bare W(110) versus amorphous Al2O3 with 7.2 OH per nm², initial uptake of tetrakis(dimethylamido)hafnium after the inhibitor acetic acid (100 Pa; a layer with a one-molecule gap in each cell wherever it stays), precursor at 10 Pa by transition-state theory on rev-vdW-DF2//r2SCAN+rVV10 (no better than guessing on published processes) (remark: this method missed its lab check on sticking probabilities; first steps on ideal surfaces, not a film's selectivity; one patch of a glass that a learned potential made; the slab has a lower form; this approach missed its lab check on selectivity; uptake on Al2O3 may be too low; uptake on W(110) is rough) => log10 of the uptake rate ratio of W(110) to Al2O3 at 150 °C -9.7, log10 of the uptake rate ratio of W(110) to Al2O3 at 250 °C -7.9